r2SCAN+rVV10 gives CuGePS (space group No. 29) a volumetric mass density of 4.46 g cm⁻³, a decomposition energy (negative if stable) of 8 meV atom⁻¹ and an E<sub>coh</sub> per atom of 3.99 eV/atom.